An O atom (neighbours Ga at 1.87 Å (which has 4 O), In at 2.08 Å (5 O), In at 2.48 Å (6 O)) in amorphous oxide with a metal composition of In:Ga:Zn = 1:3:2 (quenched sample no. 1, free of defects, convolved with a 1 eV broadening function, energies calibrated on the observed peak of ZnO) was studied in r2SCAN with half a core hole (remark: not checked against measurements; a learned potential made the glass), where its O K-edge XAS peak cross-section (1st of 3 peaks) equals 1.05 Mb, its σ_peak (O K-edge, 2nd of 3 peaks) equals 0.94 Mb and its oxygen K-edge X-ray absorption cross section at peak 3 of 3 equals 0.76 Mb.

Within r2SCAN, wurtzite AlN alloyed with Zn and Ti at 8.33% and 8.33% of the cation sites, respectively (film orientation (0001), -1% biaxial strain, single quasi-random Al40Zn4Ti4N48 supercell, mono-domain) (remark: not checked against measurements) is found to have a C11 of 388 GPa, a C12 of 155 GPa, a C13 of 116 GPa, a C33 of 359 GPa and a C44 of 106 GPa.

Within HSE06, cubic LaPd3S4 [Pm-3n, #223] (geometry optimized at the r²SCAN level) is found to have a specific Sharvin conductance, (001) plane of 0.226 ×10¹⁵ S/m², a specific Sharvin conductance, (110) plane of 0.253 ×10¹⁵ S/m² and a specific Sharvin conductance, (111) plane of 0.268 ×10¹⁵ S/m².

A fluorine–nitrogen defect pair (F_C–N_i) in 4H-carborundum (4H polytype, charge +1, spin 1/2, on the hexagonal site of C, about Cs symmetry, nucleus: N with 3 Si at 1.78 to 1.86 Å and 1 F at 1.96 Å, part of the defect and with the most spin) was studied in HSE06 (remark: a lower, rearranged state exists), where its integrated p spin density inside the atomic PAW sphere equals 0.503 electrons.

Within ωB97M-V//ωB97X-D3(BJ), dissociative ionization of gaseous MoBr4 into MoBr3 + Br⁺ + 2 e⁻ by electron impact (remark: not checked against measurements) is found to have a thermodynamic threshold (T = 0 K) of 14.36 eV.

the gas-phase reaction Si(OMe)3(acac) → Si(OMe)3 + acac (acac: acetylacetonato) was studied in ωB97M(2)//PBE0-D3(BJ) (remark: not checked against measurements), where its bond-breaking enthalpy at 298 K equals 434.3 kJ mol⁻¹.

An In atom (bonded to 5 O; 3.91 Å from the defect) at an O vacancy (charge 0; the missing O was bonded to 1 In, 1 Ga and 2 Zn; nearest metals Zn at 1.5 Å, Ga at 1.7 Å, In at 1.9 Å, Zn at 2.6 Å and Zn at 3.6 Å) in amorphous oxide with a metal composition of In:Ga:Zn = 2:1:2 was studied in r2SCAN (remark: not checked against measurements; a learned potential made the glass; with the core hole its sign may differ), where its initial-state In 1s core-level shift (CLS) from the mean In binding energy in the defect-free film equals 0.05 eV and its In 1s binding energy shift without final-state effects, relative to the same atom in the absence of the defect equals -0.05 eV.

Within r2SCAN on r2SCAN+rVV10 geometries, a Cl atom (bonded to C of the surface; accepting an H bond from O) of reacted Cl2 (split into CH3Cl (with CH3 from the slab, with no bond to the surface) and Cl (on Si)) on α-cristobalite SiO2(101) with 2.4 OSiMe3 and 2.4 OH per nm² (coverage 0.61 per nm²) (remark: one of several forms of this termination; other products may be lower) is found to have an initial-state Bader charge of Cl (no core hole) of -0.30 e, a Bader charge on core-ionised Cl, counting the hole's positive charge of 0.26 e and a Bader electron gain ΔN of the adsorbate in response to core ionization (overestimates the transferred charge) of 0.44.